Formula & Space group & System & Functional & Result & experimental value \\
\hline
InSiS & P-3m1, #164 & - & r2SCAN+rVV10 & ρ_calc 4.00 g/cm³; E_compound − E_competing phases 17 meV/atom; energy of cohesion 3.97 eV per atom & - \\
Pd3CoSe & P21, #4 & - & r2SCAN & ρ_calc 9.97 g/cm³; E_compound − E_competing phases 139 meV/atom; energy of cohesion 3.95 eV per atom; total DOS at the Fermi energy 0.48 per eV per atom & - \\
SnPd6V & P4/mmm, #123 & - & r2SCAN & ρ_calc 10.96 g/cm³; E_compound − E_competing phases 3 meV/atom; energy of cohesion 4.45 eV per atom; total DOS at the Fermi energy 0.39 per eV per atom & - \\
MoTi2As5 & C2/m, #12 & - & r2SCAN+rVV10 & ρ_calc 6.71 g/cm³; E_compound − E_competing phases 131 meV/atom; energy of cohesion 4.43 eV per atom; total DOS at the Fermi energy 0.19 per eV per atom & - \\
IrAsSe4 & P2/m & no spin & r2SCAN+rVV10 & ρ_calc 7.33 g/cm³; energy of cohesion 3.85 eV per atom; total DOS at the Fermi energy 0.089 per eV per atom & - \\
In3ScSe6 & Pmm2, #25 & - & r2SCAN+rVV10 & ρ_calc 5.36 g/cm³; E_compound − E_competing phases 11 meV/atom; energy of cohesion 3.83 eV per atom & - \\
V2GeN & P63/mmc, #194 & - & r2SCAN & ρ_calc 6.58 g/cm³; E_compound − E_competing phases 50 meV/atom; energy of cohesion 5.31 eV per atom; total DOS at the Fermi energy 0.42 per eV per atom & - \\
cubic Li3Sb & - & - & r2SCAN & ρ_calc 3.38 g/cm³; E_compound − E_competing phases 10 meV/atom; energy of cohesion 2.55 eV per atom & density 3.34 g/cm³ (β, X-ray density) \\
B3NO6 & C2, #5 & - & r2SCAN & ρ_calc 1.11 g/cm³; E_compound − E_competing phases 75 meV/atom; energy of cohesion 5.91 eV per atom & - \\
InBS3 & Cc, #9 & - & r2SCAN+rVV10 & ρ_calc 3.61 g/cm³; E_compound − E_competing phases 36 meV/atom; energy of cohesion 4.23 eV per atom & - \\
Li2IrTeSe5 & P-1 & - & HSE06 & ρ_calc 6.03 g/cm³ & - \\
Ni3Ba6O11 & Immm, #71 & - & r2SCAN & ρ_calc 6.37 g/cm³; E_compound − E_competing phases 41 meV/atom; energy of cohesion 5.05 eV per atom; total DOS at the Fermi energy 0.21 per eV per atom & - \\
ThLaCaB3N6 & P-1, #2 & - & r2SCAN+rVV10 & ρ_calc 6.02 g/cm³; E_compound − E_competing phases -29 meV/atom; energy of cohesion 6.64 eV per atom & - \\
rock salt ZrN & Fm-3m, #225 & - & r2SCAN & ρ_calc 7.25 g/cm³; E_compound − E_competing phases 16 meV/atom; energy of cohesion 7.18 eV per atom; total DOS at the Fermi energy 0.32 per eV per atom & density 7.09 g/cm³ (fcc), cohesive energy 7.25 eV per atom (NaCl type) \\
Nb2TaC2 & R-3m, #166 & nonmagnetic calculation & r2SCAN & ρ_calc 10.07 g/cm³; energy of cohesion 7.86 eV per atom; total DOS at the Fermi energy 0.317 per eV per atom & - \\
VMnAgSe4 & Imma, #74 & - & r2SCAN+rVV10 & ρ_calc 5.81 g/cm³; E_compound − E_competing phases 15 meV/atom; energy of cohesion 3.87 eV per atom; total DOS at the Fermi energy 0.32 per eV per atom & - \\